[r²SCAN] gamma-BIBO (P21/c, no. 14): second-order elastic constant C44 = 90.3 GPa, second-order elastic constant C55 = 120 GPa, second-order elastic constant C66 = 96.6 GPa, second-order elastic constant C15 = -5.6 GPa, second-order elastic constant C25 = 0.3 GPa, second-order elastic constant C35 = -27.4 GPa